formula	symmetry	case	method	remark	result
clean β-Si3N4(0001) slab	-	Si atom (bonded to H and 3 Cl, and to N of the surface) of intact adsorbed SiHCl3, adsorption density 0.67 nm⁻²	r²SCAN ΔSCF on r²SCAN+rVV10 geometries	its lab check passed, but had no case like this; the surface is metastable, as it has a lower form; at best metastable, as a reacted form is lower	ΔBE_initial(Si 2p3/2) vs. substrate peak 2.77 eV
bare (110) face of GaAs	-	O atom (bonded to 2 O) of intact adsorbed O3, adsorption density 0.74 nm⁻²	PBEsol ΔSCF on r²SCAN+rVV10 geometries	its lab check passed, but had no case like this; at best metastable, as a reacted form is lower; a bond of the surface opens; less sure, as electrons probably drifted into a level that the hole pulls down	O 1s binding energy (referenced to the vacuum level of the adsorbate-free surface, calibrated to one measured line) 538.21 eV
diffusion of the N vacancy along the Σ5 (210)[001] symmetric tilt grain boundary in rock-salt TiN	-	-	r2SCAN	not checked against measurements	segregation energy relative to the same defect in bulk TiN (negative = favourable) -0.01 eV
hexagonal La2O3	P-3m1, No. 164	Al_La-N_O pair, charge 0, spin 1/2, on the O site with 6 La at a mean 2.73 Å, about Cs symmetry, nucleus: La with 6 O at 2.36 to 2.85 Å and 1 N at 2.75 Å, 2.75 Å from the atom with the most spin, mean of 2 alike	HSE06	this charge is never the stable one; the isotropic part lacks core polarization	eigenvalue of the ¹³⁹La hyperfine interaction tensor with the smallest absolute value -13.2 MHz; principal ¹³⁹La hyperfine coupling of second-largest magnitude -15.9 MHz; ¹³⁹La A-tensor principal component (largest in magnitude) -19.2 MHz
gaseous MoCp(CO)(NO)	-	name: carbonyl(cyclopentadienyl)(nitrosyl)molybdenum	G0W0@ωB97X-D3(BJ)//ωB97X-D3(BJ)	not checked against measurements	negative of the energy of occupied level 19 relative to vacuum, counted from the highest, degenerate levels grouped 34.5 eV
interstitial hydrogen near the HfSiO4/Si(001) heterointerface	-	0.2 Å into the amorphous HfSiO4 from interface 1, the upper (001) face of Si against HfSiO4, bonded to 1 Hf + 1 Si at charge +1, bonded to 1 Si at charge -1	TASK	one site in one model; shallow levels aren't counted; includes a wider rearrangement of the stack	energetically favored charge state with EF at the VBM of silicon 1 e; defect charge state with the Fermi level at the Si conduction band edge -1 e
aqueous conversion of [Ce(SO3)(H2O)7]⁺ (capped square antiprismatic, doublet, ligand bound by 2 O) to [Ce(SO3)(H2O)8]⁺ (tricapped trigonal prismatic, doublet, ligand bound by 1 O)	-	balanced by liquid water; ligand, in any protonation state: sulfite	PBE0-D3(BJ)/SMD//B3LYP-D4 with no outer waters	not checked against measurements	standard Gibbs free energy change at 25 °C 13.4 kJ mol⁻¹
one Cd atom on suspended single-layer 1H-WS2 with one O substituting for S on the upper side	-	adatom arriving from the upper side, at its relaxed position	r²SCAN+rVV10	-	net Bader charge of Cd 0.16 e; Hirshfeld atomic spin moment, Cd 0.00 Bohr magnetons; total spin moment M_tot 0.0 Bohr magnetons; shortest Cd-O distance 2.67 Å
AlN(0001) with three NH2 and one NH3 per four outermost Al atoms, one on each	-	O atom (in CO2; bonded to C, and to Al of the surface) of reacted CO2 (turned into CH2NO2 (with NH2 from the slab, on Al)), adsorption density 1.00 nm⁻²	HSE06 ΔSCF on r²SCAN+rVV10 geometries	its lab check passed, but had no case like this; the slab has an unscreened polarization field; the slab's own field lowers the top's lines by roughly 0.55 eV against the substrate's; other products may be lower	O 1s binding energy (referenced to the vacuum level of the adsorbate-free surface, calibrated to one measured line) 536.07 eV
the product complex of the gas-phase protolysis MnCp2 + HBr → MnCpBr + CpH	-	sextet	PBE0-D3(BJ)//ωB97X-D3(BJ)	not checked against measurements; a ground state's spin is unsure	H_rel (298 K, separated reactants as zero) -101.7 kJ mol⁻¹
intermetallic IrAl	Pm-3m, No. 221	vacancy-mediated migration of Mn, substitutional on the Al site, paired with V_Al	RPBE on r²SCAN geometries	not checked against measurements; activation energies built on it missed their lab check	3D migration barrier 2.68 eV; maximum saddle-point energy of the dopant-moving jumps, with the lowest dopant–vacancy pair as zero 2.68 eV
amorphous multicomponent oxide with In, Ga and Zn cations in a mole ratio of 1:3:2	-	Zn atom (bonded to 4 O; to 5 O without the defect; 4.00 Å from the defect) at an O vacancy holding two H (charge 0; as two H on metals; the missing O was bonded to 1 Ga and 3 Zn; nearest metals Zn at 1.7 Å, Zn at 2.0 Å, Ga at 2.3 Å, Zn at 2.9 Å and Ga at 3.2 Å)	r2SCAN	not checked against measurements; a learned potential made the glass; with the core hole its sign may differ	initial-state contribution to the Zn 1s binding energy shift from the average over Zn atoms in the defect-free film 0.45 eV; initial-state zinc 1s core-electron binding energy minus that of the same atom without the defect 0.30 eV